{"compound": "Ir3W2V", "space_group": "Pmmm", "method": "r2SCAN", "minimum Ir–Ir interatomic distance [Å]": 2.69, "shortest V–W distance [Å]": 2.71, "shortest W–Ir distance [Å]": 2.73}
{"compound": "X2-Sc2SiO5", "space_group": "C2/c", "method": "r2SCAN", "electron effective mass along b [m₀]": 2.5, "conduction-band effective mass along c [m₀]": 2.7}